Relaxed structures from a DFT study of F on O's site next to F on O's site in Si2N2O (Cmc21)

They can include metastable forms and reference structures, such as a clean host or a free molecule. Learned potentials proposed many of the starting structures, and made any amorphous part.

A periodic cell (F2N64O30Si64, charge +2), relaxed in HSE06:
160
Lattice="-4.4433 -8.2584 -9.7141 4.4433 8.2584 -9.7141 13.33 2.7528 0" pbc="T T T"
N 1.949 -0.685 -17.759
N 6.386 2.075 -17.756
N 11.381 2.075 -17.754
O 8.884 1.155 -17.214
O 13.335 3.903 -17.218
Si 1.575 0.825 -17.031
Si 7.315 0.825 -17.029
Si 10.463 0.829 -16.996
Si 11.758 3.579 -16.994
N 2.504 -2.076 -15.328
N 1.986 0.668 -15.345
N 6.9 0.67 -15.344
N 10.845 0.68 -15.326
N 2.493 3.449 -15.333
N 11.378 3.433 -15.325
N 6.391 3.45 -15.33
O 0.007 -1.126 -14.793
O 8.881 -1.122 -14.794
F 4.443 1.648 -14.771
O 8.882 4.352 -14.81
Si 1.576 -0.842 -14.589
Si 7.311 -0.84 -14.589
Si 10.468 -0.825 -14.569
Si 11.751 1.929 -14.568
Si 2.699 1.972 -14.559
Si 6.185 1.972 -14.557
Si 7.325 4.711 -14.563
Si 10.458 4.677 -14.569
N 2.496 -3.445 -12.9
N 6.394 -3.444 -12.902
N 1.988 -0.664 -12.912
N 6.898 -0.664 -12.912
N 10.839 -0.681 -12.898
N 2.487 2.073 -12.895
N 6.397 2.073 -12.893
N 11.374 2.072 -12.899
N 6.932 4.831 -12.898
N 10.836 4.824 -12.899
N 15.28 7.581 -12.901
O 0.005 -4.35 -12.38
O 8.882 1.127 -12.393
O 4.441 3.874 -12.402
O 13.331 3.877 -12.397
O 8.886 6.65 -12.39
F 4.444 -1.645 -12.346
Si -1.571 -4.678 -12.143
Si 1.563 -4.708 -12.137
Si 2.704 -1.967 -12.122
Si 6.185 -1.969 -12.121
Si 1.559 0.832 -12.119
Si 7.324 0.832 -12.117
Si 10.465 0.824 -12.143
Si 2.869 3.601 -12.131
Si 6.014 3.602 -12.13
Si 11.747 3.579 -12.143
Si 7.316 6.343 -12.138
Si 10.457 6.332 -12.143
N -1.947 -4.823 -10.47
N 1.955 -4.828 -10.469
N 6.935 -4.831 -10.47
N 2.487 -2.068 -10.462
N 6.402 -2.072 -10.462
N 1.953 0.68 -10.465
N 6.928 0.677 -10.464
N 10.832 0.682 -10.472
N 2.492 3.433 -10.47
N 6.39 3.431 -10.469
N 11.386 3.434 -10.471
N 6.939 6.182 -10.469
N 10.83 6.183 -10.47
N 11.385 8.936 -10.468
N 15.278 8.936 -10.469
O 0.001 -6.65 -9.959
O 4.446 -3.873 -9.969
O 0 -1.15 -9.962
O 8.885 -1.146 -9.965
O 4.44 1.601 -9.969
O 8.887 4.349 -9.956
O 4.442 7.11 -9.956
O 13.329 7.105 -9.957
Si -1.571 -6.334 -9.724
Si 1.571 -6.342 -9.719
Si 2.874 -3.594 -9.706
Si 6.02 -3.598 -9.701
Si 1.558 -0.813 -9.689
Si 7.326 -0.815 -9.689
Si 10.46 -0.826 -9.721
Si 2.874 1.931 -9.704
Si 6.007 1.929 -9.705
Si 11.754 1.926 -9.717
Si 7.319 4.676 -9.713
Si 10.457 4.674 -9.717
Si 6.015 7.426 -9.721
Si 11.757 7.422 -9.721
Si 14.896 7.431 -9.709
Si 16.202 10.174 -9.709
N -1.94 -6.185 -8.044
N 2.495 -3.427 -8.042
N 6.398 -3.432 -8.041
N 1.952 -0.674 -8.034
N 6.937 -0.679 -8.033
N 10.828 -0.677 -8.047
N 2.496 2.076 -8.039
N 6.384 2.071 -8.038
N 11.383 2.073 -8.046
N 6.94 4.82 -8.04
N 10.833 4.823 -8.043
N 11.381 7.575 -8.045
N 15.273 7.581 -8.04
O -0.002 -4.358 -7.5
O 4.446 -1.611 -7.536
O 8.882 1.15 -7.531
O 4.44 3.907 -7.523
O 13.332 3.901 -7.533
O 8.887 6.661 -7.518
Si -1.58 -4.668 -7.308
Si 1.573 -4.669 -7.303
Si 2.876 -1.915 -7.282
Si 6.016 -1.925 -7.279
Si 1.572 0.838 -7.277
Si 7.312 0.833 -7.278
Si 10.453 0.837 -7.293
Si 2.868 3.586 -7.282
Si 6.008 3.58 -7.287
Si 11.762 3.58 -7.294
Si 7.316 6.327 -7.297
Si 10.457 6.328 -7.298
N 2.495 -2.062 -5.613
N 6.39 -2.075 -5.611
N 1.944 0.686 -5.608
N 6.939 0.678 -5.609
N 10.834 0.689 -5.62
N 2.486 3.433 -5.612
N 6.39 3.428 -5.613
N 11.388 3.433 -5.618
N 10.827 6.185 -5.615
O 0.001 -1.152 -5.098
O 8.887 -1.154 -5.1
O 4.44 1.609 -5.098
O 8.888 4.362 -5.069
Si 1.57 -0.819 -4.853
Si 7.311 -0.831 -4.855
Si 10.445 -0.797 -4.854
Si 2.869 1.927 -4.854
Si 6.011 1.916 -4.857
Si 11.763 1.924 -4.861
Si 7.311 4.663 -4.874
Si 10.465 4.666 -4.875
N 1.945 -0.678 -3.181
N 6.941 -0.685 -3.183
N 2.497 2.075 -3.181
N 6.393 2.064 -3.185
N 11.379 2.067 -3.189
O 8.886 1.148 -2.672
O 13.328 3.908 -2.668
Si 1.575 0.831 -2.427
Si 7.317 0.819 -2.428
Si 10.454 0.83 -2.423
Si 11.77 3.552 -2.422
N 1.946 0.68 -0.754

A periodic cell (F2N64O30Si64), relaxed in HSE06:
160
Lattice="-4.4433 -8.2584 -9.7141 4.4433 8.2584 -9.7141 13.33 2.7528 0" pbc="T T T"
N 1.954 -0.68 -17.762
N 6.386 2.076 -17.757
N 11.375 2.071 -17.754
O 8.877 1.138 -17.222
O 13.33 3.885 -17.242
Si 1.572 0.825 -16.998
Si 7.301 0.831 -16.996
Si 10.454 0.829 -16.994
Si 11.757 3.577 -16.995
N 2.502 -2.064 -15.337
N 1.944 0.677 -15.328
N 6.904 0.676 -15.329
N 10.831 0.672 -15.324
N 2.478 3.43 -15.333
N 6.394 3.435 -15.329
N 11.388 3.423 -15.323
O 4.428 1.618 -14.815
O 8.895 4.358 -14.789
O 0.01 -1.157 -14.747
O 8.841 -1.132 -14.734
Si 10.431 -0.829 -14.555
Si 2.855 1.927 -14.566
Si 5.998 1.934 -14.57
Si 11.754 1.912 -14.557
Si 7.318 4.676 -14.569
Si 10.472 4.673 -14.565
Si 1.59 -0.817 -14.529
Si 7.259 -0.813 -14.537
N 6.375 -3.459 -12.905
N 2.591 -3.386 -12.858
N 2.079 -0.689 -12.909
N 6.743 -0.7 -12.905
N 10.844 -0.684 -12.896
N 2.472 2.09 -12.9
N 6.378 2.08 -12.902
N 11.316 2.068 -12.9
N 6.93 4.827 -12.899
N 10.872 4.828 -12.897
N 15.279 7.586 -12.902
O 0.029 -4.332 -12.384
O 8.819 1.029 -12.396
O 13.354 3.789 -12.428
O 4.435 3.908 -12.364
O 8.895 6.633 -12.385
Si 11.774 3.558 -12.151
Si -1.544 -4.665 -12.141
Si 1.618 -4.615 -12.134
Si 5.747 -1.961 -12.146
Si 3.294 -1.7 -12.056
Si 1.614 0.795 -12.145
Si 7.225 0.786 -12.143
Si 10.41 0.81 -12.144
Si 2.86 3.584 -12.137
Si 6.009 3.582 -12.14
Si 7.319 6.331 -12.145
Si 10.471 6.332 -12.145
F 4.139 -0.263 -11.592
N -1.955 -4.821 -10.474
N 1.951 -4.805 -10.462
N 6.951 -4.823 -10.466
N 6.315 -2.083 -10.484
N 2.603 -2.045 -10.452
N 6.897 0.674 -10.463
N 10.805 0.679 -10.473
N 2.47 3.442 -10.471
N 6.404 3.432 -10.472
N 11.411 3.423 -10.472
N 6.946 6.187 -10.471
N 10.844 6.184 -10.471
N 11.371 8.949 -10.472
N 15.28 8.945 -10.47
N 1.894 0.704 -10.446
O -0.003 -6.639 -9.956
O 0.021 -1.201 -9.957
O 8.85 -1.161 -9.968
O 8.899 4.355 -9.957
O 4.449 -3.974 -9.923
O 4.423 1.692 -9.879
O 4.446 7.108 -9.949
O 13.323 7.133 -9.948
Si -1.575 -6.327 -9.717
Si 1.57 -6.314 -9.718
Si 2.889 -3.565 -9.715
Si 6.007 -3.59 -9.707
Si 1.602 -0.843 -9.727
Si 7.265 -0.848 -9.737
Si 10.425 -0.838 -9.724
Si 2.838 1.936 -9.705
Si 6.003 1.932 -9.705
Si 11.779 1.897 -9.732
Si 7.323 4.673 -9.724
Si 10.475 4.666 -9.731
Si 6.019 7.431 -9.72
Si 11.752 7.443 -9.72
Si 14.898 7.44 -9.713
Si 16.203 10.183 -9.71
N 10.817 -0.693 -8.051
N 11.387 2.054 -8.057
N 10.838 4.813 -8.051
N -1.954 -6.19 -8.045
N 2.487 -3.429 -8.042
N 6.402 -3.434 -8.038
N 1.946 -0.678 -8.038
N 6.928 -0.684 -8.048
N 2.468 2.087 -8.031
N 6.405 2.079 -8.035
N 6.938 4.823 -8.049
N 11.373 7.58 -8.046
N 15.28 7.586 -8.042
O -0.009 -4.359 -7.518
O 4.443 -1.614 -7.512
O 8.886 1.148 -7.511
O 4.441 3.9 -7.473
O 13.325 3.895 -7.496
O 8.887 6.632 -7.516
Si -1.582 -4.682 -7.289
Si 1.569 -4.671 -7.288
Si 2.867 -1.924 -7.288
Si 6.015 -1.929 -7.283
Si 1.575 0.825 -7.281
Si 7.311 0.819 -7.29
Si 10.459 0.815 -7.295
Si 2.856 3.585 -7.275
Si 6.019 3.58 -7.291
Si 11.759 3.559 -7.315
Si 7.308 6.332 -7.303
Si 10.464 6.326 -7.313
N 2.497 -2.075 -5.611
N 6.398 -2.076 -5.61
N 1.964 0.68 -5.609
N 6.929 0.684 -5.614
N 10.844 0.672 -5.622
N 2.453 3.433 -5.61
N 6.436 3.438 -5.613
N 11.354 3.402 -5.636
N 10.827 6.176 -5.629
O 0.009 -1.129 -5.098
O 8.881 -1.133 -5.093
O 4.449 1.658 -5.104
F 8.906 4.389 -5.118
Si 1.588 -0.827 -4.855
Si 7.308 -0.824 -4.854
Si 10.455 -0.832 -4.856
Si 2.869 1.936 -4.854
Si 11.765 1.898 -4.852
Si 6.024 1.929 -4.841
Si 7.154 4.736 -4.793
Si 10.617 4.693 -4.848
N 1.959 -0.676 -3.183
N 6.93 -0.665 -3.184
N 2.514 2.078 -3.179
N 6.405 2.103 -3.179
N 11.39 2.069 -3.185
O 8.888 1.156 -2.667
O 13.336 3.903 -2.682
Si 1.583 0.836 -2.431
Si 7.311 0.846 -2.427
Si 10.459 0.83 -2.426
Si 11.768 3.576 -2.418
N 1.949 0.682 -0.758

A periodic cell (F2N64O30Si64, charge -2), relaxed in HSE06:
160
Lattice="-4.4433 -8.2584 -9.7141 4.4433 8.2584 -9.7141 13.33 2.7528 0" pbc="T T T"
N 1.962 -0.674 -17.759
N 6.388 2.085 -17.771
N 11.359 2.08 -17.764
O 13.352 3.871 -17.195
O 8.855 1.136 -17.145
Si 1.611 0.833 -16.959
Si 7.259 0.838 -16.961
Si 10.446 0.841 -16.986
Si 11.771 3.578 -16.995
N 2.484 -2.103 -15.34
N 2.076 0.682 -15.332
N 6.749 0.7 -15.332
N 10.881 0.68 -15.327
N 2.596 3.372 -15.296
N 11.384 3.421 -15.325
N 6.383 3.454 -15.341
O 0.057 -1.074 -14.762
O 8.812 -1.012 -14.795
O 8.901 4.376 -14.787
Si 10.404 -0.803 -14.565
Si 11.798 1.925 -14.557
Si 5.756 1.974 -14.586
Si 7.313 4.671 -14.576
Si 10.481 4.673 -14.566
Si 1.664 -0.809 -14.547
Si 7.199 -0.791 -14.543
Si 3.299 1.73 -14.514
F 4.169 0.249 -14.095
N 2.512 -3.465 -12.912
N 6.281 -3.38 -12.863
N 2.051 -0.739 -12.87
N 6.8 -0.685 -12.897
N 10.807 -0.674 -12.897
N 2.628 2.043 -12.885
N 6.318 2.097 -12.915
N 11.374 2.067 -12.89
N 6.943 4.837 -12.902
N 10.892 4.818 -12.896
N 15.285 7.564 -12.897
O -0.016 -4.368 -12.388
O 8.831 1.116 -12.412
O 13.408 3.838 -12.396
O 8.907 6.634 -12.382
O 4.45 3.989 -12.323
Si 1.568 -4.67 -12.154
Si 3.117 -1.973 -12.166
Si 1.685 0.793 -12.162
Si 7.225 0.822 -12.173
Si -1.594 -4.669 -12.147
Si 5.582 -1.72 -12.062
Si 10.409 0.836 -12.141
Si 2.889 3.567 -12.148
Si 6.012 3.596 -12.141
Si 11.825 3.566 -12.144
Si 7.323 6.341 -12.146
Si 10.486 6.322 -12.146
F 4.757 -0.311 -11.487
N -1.969 -4.818 -10.476
N 1.939 -4.821 -10.479
N 6.942 -4.809 -10.47
N 2.568 -2.086 -10.485
N 6.302 -2.058 -10.452
N 1.976 0.675 -10.463
N 6.978 0.714 -10.459
N 10.811 0.685 -10.466
N 2.466 3.434 -10.475
N 6.428 3.444 -10.477
N 11.422 3.43 -10.47
N 6.948 6.2 -10.472
N 10.857 6.183 -10.472
N 11.361 8.939 -10.476
N 15.279 8.946 -10.479
O -0.014 -6.645 -9.969
O 0.026 -1.174 -9.951
O 4.447 -3.976 -9.909
O 8.861 -1.167 -9.947
O 4.454 1.716 -9.869
O 8.908 4.372 -9.947
O 4.441 7.112 -9.938
O 13.322 7.141 -9.94
Si -1.589 -6.324 -9.718
Si 1.559 -6.324 -9.723
Si 2.884 -3.588 -9.719
Si 6.012 -3.569 -9.717
Si 1.618 -0.851 -9.747
Si 7.273 -0.832 -9.74
Si 10.431 -0.833 -9.703
Si 2.867 1.937 -9.71
Si 6.043 1.94 -9.712
Si 11.78 1.909 -9.713
Si 7.328 4.687 -9.717
Si 10.488 4.672 -9.717
Si 6.015 7.44 -9.709
Si 11.748 7.444 -9.704
Si 14.902 7.442 -9.72
Si 16.193 10.199 -9.726
N -1.946 -6.186 -8.05
N 1.968 -0.683 -8.056
N 6.92 4.826 -8.051
N 2.495 -3.425 -8.048
N 6.42 -3.431 -8.04
N 6.941 -0.672 -8.044
N 10.835 -0.7 -8.033
N 2.463 2.085 -8.038
N 6.418 2.082 -8.036
N 11.386 2.061 -8.04
N 10.853 4.821 -8.046
N 11.36 7.587 -8.039
N 15.269 7.594 -8.043
O 0.003 -4.361 -7.573
O 4.459 -1.619 -7.501
O 8.902 1.142 -7.496
O 4.424 3.888 -7.489
O 13.324 3.875 -7.513
O 8.883 6.627 -7.546
Si 1.571 -4.663 -7.292
Si 2.88 -1.925 -7.288
Si 6.039 -1.926 -7.287
Si 1.57 0.817 -7.296
Si 7.325 0.827 -7.284
Si 10.476 0.807 -7.27
Si 2.841 3.587 -7.278
Si 6.008 3.578 -7.284
Si 11.748 3.57 -7.269
Si 7.308 6.329 -7.286
Si 10.456 6.324 -7.282
Si -1.559 -4.698 -7.248
N 2.502 -2.066 -5.613
N 6.424 -2.081 -5.613
N 10.868 0.65 -5.606
N 1.948 0.675 -5.621
N 6.934 0.669 -5.61
N 2.422 3.436 -5.612
N 6.386 3.416 -5.617
N 11.364 3.433 -5.6
N 10.827 6.173 -5.622
O 8.925 -1.155 -5.103
O 0 -1.136 -5.077
O 4.421 1.631 -5.098
O 8.878 4.347 -5.147
Si 10.531 -0.904 -4.868
Si 1.575 -0.829 -4.856
Si 7.354 -0.838 -4.861
Si 2.841 1.935 -4.859
Si 6.005 1.915 -4.859
Si 7.314 4.658 -4.863
Si 11.748 1.925 -4.845
Si 10.438 4.691 -4.813
N 1.957 -0.668 -3.184
N 6.955 -0.688 -3.189
N 2.463 2.08 -3.188
N 6.37 2.057 -3.185
N 11.359 2.093 -3.181
O 8.881 1.138 -2.661
O 13.292 3.905 -2.683
Si 1.532 0.837 -2.432
Si 7.308 0.825 -2.432
Si 10.463 0.823 -2.444
Si 11.686 3.654 -2.445
N 1.929 0.69 -0.762

A periodic cell (F2N64O30Si64, charge +2), relaxed in DD-r2SCAN (31.1% exact exchange):
160
Lattice="-4.4162 -8.2106 -9.6588 4.4162 8.2106 -9.6588 13.2486 2.7369 0" pbc="T T T"
N 1.933 -0.684 -17.656
N 6.341 2.062 -17.654
N 11.316 2.061 -17.652
O 8.829 1.151 -17.115
O 13.255 3.881 -17.12
Si 1.567 0.82 -16.933
Si 7.269 0.821 -16.93
Si 10.398 0.826 -16.899
Si 11.688 3.559 -16.897
N 1.976 0.666 -15.256
N 6.855 0.668 -15.255
N 2.495 -2.063 -15.239
N 10.776 0.677 -15.237
N 2.484 3.43 -15.244
N 6.345 3.432 -15.241
N 11.314 3.415 -15.236
O 0.009 -1.119 -14.71
O 8.824 -1.113 -14.712
F 4.415 1.645 -14.69
O 8.828 4.324 -14.729
Si 1.57 -0.837 -14.505
Si 7.264 -0.835 -14.505
Si 10.402 -0.821 -14.486
Si 11.682 1.917 -14.485
Si 2.69 1.96 -14.476
Si 6.139 1.961 -14.475
Si 10.394 4.649 -14.486
Si 7.28 4.682 -14.481
N 2.487 -3.427 -12.825
N 6.349 -3.426 -12.827
N 1.979 -0.663 -12.837
N 6.854 -0.662 -12.837
N 10.766 -0.679 -12.823
N 2.479 2.059 -12.821
N 6.349 2.059 -12.819
N 11.309 2.058 -12.824
N 6.895 4.801 -12.823
N 10.766 4.794 -12.824
N 15.18 7.535 -12.827
O 0.005 -4.322 -12.314
F 4.417 -1.642 -12.278
O 8.826 1.12 -12.328
O 4.414 3.856 -12.334
O 13.251 3.853 -12.333
O 8.832 6.612 -12.323
Si 1.553 -4.679 -12.069
Si -1.56 -4.65 -12.074
Si 2.695 -1.957 -12.053
Si 6.14 -1.958 -12.052
Si 1.552 0.827 -12.051
Si 10.398 0.82 -12.075
Si 2.852 3.581 -12.062
Si 5.976 3.582 -12.061
Si 11.678 3.559 -12.075
Si 7.273 6.307 -12.069
Si 10.393 6.296 -12.074
Si 7.276 0.827 -12.05
N -1.93 -4.793 -10.409
N 1.937 -4.798 -10.408
N 6.898 -4.801 -10.409
N 2.48 -2.054 -10.402
N 6.355 -2.057 -10.401
N 1.935 0.677 -10.404
N 6.891 0.675 -10.404
N 10.759 0.681 -10.412
N 2.482 3.416 -10.409
N 6.346 3.413 -10.408
N 11.324 3.416 -10.411
N 6.902 6.148 -10.408
N 10.758 6.149 -10.409
N 11.32 8.887 -10.407
N 15.179 8.887 -10.408
O 0.001 -6.614 -9.907
O 4.419 -3.855 -9.915
O 0.001 -1.147 -9.91
O 8.829 -1.142 -9.914
O 4.413 1.591 -9.917
O 8.833 4.321 -9.903
O 4.416 7.066 -9.903
O 13.247 7.062 -9.904
Si -1.561 -6.298 -9.669
Si 1.561 -6.306 -9.665
Si 2.858 -3.574 -9.651
Si 10.394 -0.822 -9.667
Si 5.969 1.917 -9.65
Si 11.683 1.913 -9.663
Si 7.276 4.647 -9.658
Si 10.393 4.646 -9.663
Si 5.977 7.382 -9.665
Si 11.686 7.379 -9.666
Si 14.804 7.388 -9.654
Si 16.104 10.115 -9.654
Si 5.983 -3.578 -9.646
Si 1.548 -0.81 -9.635
Si 7.281 -0.812 -9.635
Si 2.856 1.919 -9.649
N -1.923 -6.151 -7.997
N 2.485 -3.409 -7.995
N 6.356 -3.415 -7.993
N 1.935 -0.672 -7.988
N 6.9 -0.677 -7.986
N 10.755 -0.675 -8
N 2.486 2.062 -7.992
N 6.339 2.057 -7.991
N 11.319 2.058 -8
N 6.903 4.79 -7.993
N 10.762 4.792 -7.996
N 11.317 7.53 -7.997
N 15.174 7.535 -7.992
O -0.003 -4.329 -7.464
O 4.419 -1.6 -7.497
O 8.827 1.147 -7.491
O 4.412 3.888 -7.483
O 13.251 3.88 -7.495
O 8.833 6.624 -7.48
Si -1.57 -4.639 -7.267
Si 1.562 -4.64 -7.262
Si 10.388 0.833 -7.252
Si 11.692 3.559 -7.254
Si 7.273 6.29 -7.256
Si 10.393 6.291 -7.257
Si 2.86 -1.903 -7.241
Si 5.979 -1.914 -7.238
Si 1.562 0.834 -7.236
Si 7.267 0.829 -7.237
Si 2.85 3.566 -7.24
Si 5.97 3.56 -7.245
N 6.345 -2.061 -5.577
N 2.487 -2.048 -5.58
N 1.926 0.684 -5.575
N 6.901 0.676 -5.576
N 10.762 0.686 -5.588
N 2.474 3.415 -5.579
N 6.345 3.41 -5.58
N 11.325 3.414 -5.585
N 10.755 6.15 -5.581
O 0.002 -1.149 -5.073
O 8.833 -1.15 -5.075
O 4.412 1.597 -5.073
O 8.835 4.332 -5.046
Si 1.56 -0.815 -4.825
Si 7.267 -0.827 -4.827
Si 10.38 -0.793 -4.828
Si 2.851 1.915 -4.827
Si 5.972 1.904 -4.83
Si 11.693 1.911 -4.834
Si 7.268 4.634 -4.847
Si 10.401 4.637 -4.848
N 1.929 -0.676 -3.162
N 6.904 -0.684 -3.163
N 2.487 2.061 -3.162
N 6.348 2.05 -3.166
N 11.315 2.053 -3.17
O 8.831 1.144 -2.661
O 13.246 3.888 -2.657
Si 1.564 0.827 -2.414
Si 7.273 0.815 -2.415
Si 10.389 0.826 -2.41
Si 11.699 3.532 -2.409
N 1.929 0.678 -0.748

A periodic cell (F2N64O30Si64), relaxed in DD-r2SCAN (31.1% exact exchange):
160
Lattice="-4.4162 -8.2106 -9.6588 4.4162 8.2106 -9.6588 13.2486 2.7369 0" pbc="T T T"
N 1.938 -0.679 -17.662
N 6.344 2.061 -17.657
N 11.312 2.057 -17.654
O 13.25 3.865 -17.151
O 8.824 1.133 -17.13
Si 1.563 0.82 -16.904
Si 7.258 0.827 -16.902
Si 10.391 0.824 -16.9
Si 11.688 3.556 -16.901
N 2.496 -2.052 -15.251
N 1.928 0.673 -15.242
N 6.868 0.673 -15.243
N 10.761 0.669 -15.238
N 2.469 3.411 -15.247
N 6.351 3.416 -15.244
N 11.326 3.403 -15.236
O 0.013 -1.155 -14.666
O 8.787 -1.129 -14.655
O 4.401 1.605 -14.736
O 8.842 4.329 -14.71
Si 7.215 -0.81 -14.458
Si 10.367 -0.826 -14.475
Si 2.839 1.914 -14.485
Si 5.961 1.921 -14.49
Si 11.685 1.898 -14.477
Si 7.275 4.647 -14.489
Si 10.409 4.644 -14.485
Si 1.583 -0.816 -14.45
N 2.585 -3.371 -12.788
N 6.331 -3.444 -12.835
N 2.068 -0.687 -12.838
N 6.703 -0.699 -12.834
N 10.775 -0.683 -12.824
N 2.463 2.076 -12.828
N 6.334 2.065 -12.83
N 11.25 2.053 -12.828
N 6.894 4.796 -12.827
N 10.803 4.798 -12.824
N 15.181 7.54 -12.83
O 13.274 3.765 -12.365
O 0.031 -4.304 -12.32
O 8.764 1.02 -12.331
O 4.409 3.887 -12.299
O 8.842 6.596 -12.322
Si -1.531 -4.637 -12.075
Si 1.611 -4.586 -12.068
Si 5.716 -1.953 -12.081
Si 1.606 0.79 -12.078
Si 7.18 0.78 -12.076
Si 10.345 0.804 -12.077
Si 11.704 3.536 -12.085
Si 2.845 3.563 -12.071
Si 5.973 3.562 -12.073
Si 7.277 6.294 -12.079
Si 10.408 6.296 -12.079
Si 3.281 -1.684 -11.988
F 4.107 -0.251 -11.525
N -1.936 -4.791 -10.416
N 1.935 -4.775 -10.403
N 6.916 -4.794 -10.408
N 6.272 -2.071 -10.425
N 2.597 -2.031 -10.392
N 1.878 0.7 -10.388
N 6.858 0.67 -10.405
N 10.735 0.676 -10.414
N 2.461 3.423 -10.413
N 6.361 3.413 -10.414
N 11.35 3.404 -10.414
N 10.774 6.15 -10.413
N 6.911 6.152 -10.412
N 11.309 8.899 -10.414
N 15.182 8.895 -10.412
O -0.001 -6.603 -9.906
O 4.423 -3.956 -9.87
O 0.023 -1.198 -9.907
O 8.796 -1.157 -9.918
O 8.846 4.327 -9.908
O 4.421 7.063 -9.899
O 13.243 7.089 -9.898
O 4.396 1.679 -9.828
Si -1.564 -6.292 -9.665
Si 1.561 -6.278 -9.667
Si 5.971 -3.573 -9.654
Si 2.874 -3.545 -9.663
Si 1.593 -0.84 -9.674
Si 7.222 -0.845 -9.684
Si 10.362 -0.835 -9.672
Si 2.822 1.923 -9.653
Si 5.966 1.919 -9.652
Si 11.71 1.883 -9.679
Si 7.281 4.645 -9.672
Si 10.413 4.638 -9.679
Si 5.983 7.387 -9.668
Si 11.682 7.399 -9.668
Si 14.807 7.395 -9.66
Si 16.107 10.122 -9.657
N -1.936 -6.157 -8.001
N 2.478 -3.411 -7.997
N 6.359 -3.417 -7.993
N 1.93 -0.676 -7.993
N 6.892 -0.683 -8.004
N 10.747 -0.692 -8.007
N 11.324 2.038 -8.013
N 2.458 2.072 -7.987
N 6.362 2.064 -7.99
N 6.903 4.792 -8.004
N 10.768 4.782 -8.007
N 11.31 7.533 -8.002
N 15.184 7.54 -7.997
O -0.007 -4.332 -7.482
O 4.417 -1.603 -7.475
O 8.833 1.143 -7.474
O 13.244 3.874 -7.456
O 8.835 6.596 -7.483
O 4.417 3.877 -7.434
Si -1.57 -4.655 -7.251
Si 7.268 0.814 -7.252
Si 10.395 0.809 -7.257
Si 11.688 3.537 -7.276
Si 5.985 3.559 -7.251
Si 7.266 6.296 -7.265
Si 10.401 6.29 -7.275
Si 1.56 -4.644 -7.249
Si 2.851 -1.913 -7.249
Si 5.979 -1.918 -7.244
Si 1.566 0.82 -7.242
Si 2.841 3.564 -7.236
N 2.488 -2.062 -5.58
N 6.355 -2.063 -5.579
N 1.95 0.677 -5.578
N 6.893 0.68 -5.583
N 10.775 0.668 -5.591
N 2.444 3.415 -5.579
N 6.4 3.42 -5.582
N 11.285 3.382 -5.606
N 10.756 6.14 -5.599
O 0.01 -1.122 -5.076
O 8.828 -1.13 -5.07
O 4.425 1.649 -5.083
F 8.852 4.368 -5.094
Si 1.579 -0.823 -4.83
Si 7.265 -0.821 -4.829
Si 10.392 -0.829 -4.831
Si 2.855 1.924 -4.83
Si 5.99 1.918 -4.817
Si 11.695 1.885 -4.828
Si 7.122 4.708 -4.769
Si 10.547 4.664 -4.825
N 1.943 -0.675 -3.166
N 6.894 -0.663 -3.167
N 2.506 2.063 -3.162
N 6.363 2.089 -3.162
N 11.327 2.054 -3.168
O 8.835 1.151 -2.659
O 13.256 3.883 -2.674
Si 1.574 0.831 -2.421
Si 7.269 0.842 -2.416
Si 10.396 0.825 -2.415
Si 11.699 3.555 -2.408
N 1.933 0.68 -0.756
